Simulation summary

PBEsol run on trigonal SiSn (P3m1, no. 156), neutral missing tin atom (site 4 of 4), 32-atom cell, Sn-rich (remark: doubtful) finished: formation energy = 2.9 eV
rev-vdW-DF2 run on hexagonal zinc thioindate (P6_3mc, no. 186), neutral missing sulfur atom (next to 3 In and 1 Zn), 42-atom cell finished: mean outward displacement of first-shell atoms from the defect site = -0.046 Å, largest host-atom relaxation distance = 1.401 Å
vdW-DF3-opt2 run on triclinic CuLaSrSe3 (P-1, no. 2), neutral copper-on-selenium antisite (3-fold site), 36-atom cell, from the pure elements (remark: doubtful: it includes the strain energy of another functional's geometry) finished: formation energy = 3.6 eV
r²SCAN+SOC run on tetragonal Pt3ZrCa2Ge4 (P-4m2, no. 115), neutral missing platinum atom (5-fold site), 30-atom cell finished: electronic DOS in a window of about ±0.4 eV centered on the Fermi energy = 0.420 states/eV per atom
PBEsol run on tetragonal Ru2MnSc2Hf (I4/mmm, no. 139) finished: volume = 16 Å³ per atom
PBEsol run on tetragonal ZnRu4Hf5 (P4/mmm, no. 123) (remark: without LO-TO splitting) finished: highest optical phonon frequency at Γ = 211 cm⁻¹
HSE06 run on CuGaSnSe4 (I-4), neutral Ga-on-Sn antisite, 35-atom cell, from the pure elements (remark: doubtful: it includes the strain energy of another functional's geometry) finished: formation energy = 0.2 eV
HSE06 run on (101)-oriented B11 AgTi surface, 10.8 Å film (remark: doubtful: it includes the strain energy of another functional's geometry) finished: surface energy = 1.8 J/m^2
r²SCAN+SOC run on (11-20)-oriented trigonal InZnCsCl6 surface (P312, no. 149), 9.7 Å film (remark: doubtful: it includes the strain energy of another functional's geometry) finished: surface energy = 0.1 J/m^2
MACE-MPA-0 (machine-learned potential) run on Nb4V3C2N5 (Imm2) finished: ΔEf = -0.8 eV per atom
HSE06 run on AgZn2AlSe4 (I-42m), Ni substituting for Al, 1 in 5 finished: a-axis length = 5.821 Å, cell parameter along the c axis = 11.26 Å, average distance from the dopant site to its 4 nearest neighbors = 2.356 Å, ΔV_atom/V_atom = -0.462 %
PBEsol run on monoclinic GaPt2Pd4La2 (C2/m, no. 12) finished: volume = 19 Å³ per atom